At the LDA level, Zn2CrS4 (space group I-42m) (remark: doubtful: it includes the strain energy of another functional's geometry) shows an enthalpy of formation of -0.5 eV atom⁻¹. At the HSE06 level, Ag2InBi3 (space group Amm2) (+1.5% biaxial strain in the (001) plane) shows a calculated energy band gap of 0.0 eV. At the N12 level, ScGaSi2 (space group P-3m1) shows a cell volume per atom of 17 Å³/atom. At the PBEsol level, CaFeAuSi2 (space group I-4m2) (remark: not the ground state) shows an average DOS within approximately ±0.2 eV of the Fermi level of 0.743 states/eV per atom, a spin polarization near EF of -24.92 % and a highest spin magnetic moment among all atomic sites of 1.659 μ_B. According to MACE-MPA-0 (machine-learned potential), SrPdPt2O6 (space group Cmmm) has a lowest optical-branch frequency at the BZ center (negative for an imaginary mode) of 99.70 cm-1. According to HSE06, Sn3SSe2Te3 (space group P3m1) (on the lattice of Pt3SSe2Te3) has a calculated energy band gap of 0.0 eV. At the r2SCAN level, Sn₂Ge₁₃Si (space group #156) (shear strain of +3.6% between the [0001] and [112̄0] directions) shows a strain energy per atom of 3.985 meV/atom and a shear stress σs of 1.464 GPa. At the MACE-MPA-0 (machine-learned potential) level, Pb2BiNbO6 (space group C2/m) shows an arithmetic mean of the Voigt and Reuss shear moduli of 36.73 GPa, a modulus of elasticity (Hill average) of 99.67 GPa, a polycrystalline Poisson's ratio ν (Hill average) of 0.357, a longitudinal acoustic velocity (polycrystalline average) of 4.361 km/s, a transverse elastic wave velocity in the polycrystal of 2.058 km/s and a Debye temperature from elastic constants of 276.2 K. According to HSE12s, Ni₁₀HgAu (space group #12) (remark: doubtful: the cells may be in different spin or electronic states, so their differences needn't come from the stated change) has an average DOS within approximately ±0.4 eV of the Fermi level of 0.223 states/eV per atom, a spin polarization near EF of -10.95 % and a highest spin magnetic moment among all atomic sites of 1.076 μ_B. According to LDA, TiTa2NiSi4 (space group Pmm2) (at 1.5 GPa) has an average DOS within approximately ±0.2 eV of the Fermi level of 0.661 states/eV per atom. At the vdW-DF3-opt2 level, CaSrZn₂Sn₂ (space group #164) shows an average DOS within approximately ±0.2 eV of the Fermi level of 0.207 states/eV per atom. According to r2SCAN, InGa₂Al₃P₆ (space group #156) has a hole effective mass mh* harmonically averaged over directions of 0.393 m₀, an arithmetic mean of the Voigt and Reuss shear moduli of 48.69 GPa, a modulus of elasticity (Hill average) of 122.7 GPa, a single-crystal elastic constant C11 of 155.3 GPa and a single-crystal elastic constant C12 of 55.83 GPa. According to SevenNet-l3i5 (machine-learned potential), Li₄NiPtSe₄ (space group #8) (remark: without LO-TO splitting) has a highest phonon wavenumber at q = 0 (without LO–TO splitting) of 328 cm-1. At the PBEsol level, Ti₃Ir₂NiGa₂Si (space group #38) shows a cell volume per atom of 14 Å³/atom. According to LDA, CoAu₃In₄ (space group #164) (remark: without LO-TO splitting) has a highest phonon wavenumber at q = 0 (without LO–TO splitting) of 243 cm-1. According to PBEsol, YPdGa (space group #189) (under biaxial strain of -0.8% in the (0001) plane) (remark: doubtful) has an average DOS within approximately ±0.2 eV of the Fermi level of 0.672 states/eV per atom.